Computed values

[r2SCAN+rVV10] monoclinic Sn5Te6 (C2/m, #12), Sb incorporated on the Sn sublattice (site 1 of 3), substituted fraction x = 1/15: substitution energy = 0.32 eV
[r2SCAN] CdI2-type SiS2, vanadium incorporated on the Si sublattice, substituted fraction x = 1/9 (remark: doubtful: it includes the strain energy of another functional's geometry): substitution energy = -0.51 eV